Computed values

formula, space group, system, expt., method, remark, result
rock-salt RbBr, Fm-3m, -, band gap 7.7 eV (single crystal), DFT (LDA), -, calculated band gap E_g 4.31 eV
LiICl2, R-3m, -, -, SevenNet-0 (machine-learned potential), doubtful: it relaxed to a cell whose proportions differ from the given one's by over 8%, lowest Γ-point phonon frequency excluding acoustic modes (imaginary reported as negative) -125.2 cm⁻¹
rocksalt BaTe, -, uniaxial strain ∥ [111]: -3%, "unstrained BaTe (Fm-3m): density 5.13 g/cm³ (298 K); unstrained BaTe (cF8, Fm-3m): a = 7 Å", DFT-PBEsol, -, unit-cell parameter a 6.949 angstrom; volumetric mass density 5.249 g/cm³; mean nearest-neighbor separation 3.475 angstrom; shortest Te–X distance (X in the first shell) 3.475 angstrom; maximum first-shell Te–neighbour separation r_max 3.475 angstrom; average transverse strain 1.056 %
Ba3NiP2O, P4/mmm, -, -, PET-OMat-S (machine-learned potential), -, mean atomic volume 30.1 Å3/atom
Ti4Ge3C, P-43m, -, -, DFT-PBEsol, -, heat of formation 0.25 eV per atom
NbFeBa2O6, P4/mmm, -, -, DFT-PBE, -, heat of formation -2.53 eV per atom
AuLiSb, P-43m, -, -, rev-vdW-DF2, -, heat of formation -0.15 eV per atom
cubic ZrBaO3, Pm-3m, initial structure: P4mm, -, DFT-PBE, doubtful: it includes the strain energy of another functional's geometry, relative energy vs. the Pm-3m polymorph -0.03 meV/atom